First-principles data

r²SCAN-D4//ωB97X-D3(BJ) predicts that the bimolecular gas-phase abstraction step O + SiH$_{3}$N(CH$_{3}$)$_{2}$ → SiH$_{3}$N(CH$_{2}$)(CH$_{3}$) + OH (remark: the same calculation in ωB97M-V missed its lab check on activation energies) has a ΔH‡(298 K) relative to separated reactants on the triplet surface of -48.5 kJ mol⁻¹. HSE06 gives interstitial Mn in monoclinic As$_{2}$Se$_{3}$ a shortest Mn–Se separation, defect charge +2 of 2.65 Å, a shortest Mn–Se separation, defect charge 0 of 2.40 Å, a shortest Mn–Se separation, defect charge -1 of 2.45 Å, a shortest Mn–Se separation, defect charge -2 of 2.46 Å and a shortest Mn–Se separation, defect charge -3 of 2.48 Å.